crystal	space group	method	remark	transverse speed of sound in a polycrystal [km/s]	elastic Debye temperature [K]
La<sub>4</sub>Te<sub>3</sub>SO<sub>4</sub>	Cm, No. 8	MACE-MPA-0 (machine-learned potential)	-	1.785	212.3
Hf<sub>2</sub>TiNb<sub>2</sub>C<sub>2</sub>N<sub>3</sub>	Imm2, No. 44	PET-OMat-S (machine-learned potential)	-	3.874	571.5
Mg2TiGeO6	R3	rigid-ion Morse (force field)	-	4.436	678.6
CdMgAlGa<sub>3</sub>O<sub>8</sub>	R3m, No. 160	SevenNet-0 (machine-learned potential)	-	3.302	494.6
HfNbMo2Co4Si4	Pm	SevenNet-l3i5 (machine-learned potential)	-	2.997	423.4
AlInP<sub>2</sub>	P-4m2, No. 115	GGA-PBEsol	-	3.204	375.4
Cu<sub>5</sub>Ag<sub>3</sub>	I4/mmm, No. 139	WC	-	2.256	316.4
ThCo<sub>2</sub>Si<sub>2</sub>	I4/mmm, No. 139	GGA-PBEsol	-	3.068	410.6
Pd<sub>3</sub>Ir<sub>2</sub>PtGe<sub>3</sub>	Pm, No. 6	PET-OMat-S (machine-learned potential)	-	1.769	238.9
Mg<sub>3</sub>Zn<sub>4</sub>CdS<sub>8</sub>	Pm, No. 6	PET-OMAD-S+D3(BJ) (machine-learned potential)	-	2.471	302.6
FeCo<sub>7</sub>	P-6m2, No. 187	SevenNet-l3i5 (machine-learned potential)	-	2.832	422.5
Mo<sub>6</sub>AlPt	Pm-3, No. 200	LDA	-	3.381	456.9
Li<sub>4</sub>La<sub>4</sub>SiGe<sub>5</sub>	Cm, No. 8	PET-MAD-S 1.6 (machine-learned potential)	-	2.695	318.5
VCoAg	Imm2, No. 44	GGA-PBE	doubtful	2.080	290.7
ZrTaVSi<sub>6</sub>	P2, No. 3	MACE-MPA-0 (machine-learned potential)	-	4.431	599.0
Hg3ZnCdSeTe4	Cm	PET-OMat-S (machine-learned potential)	-	1.502	154.6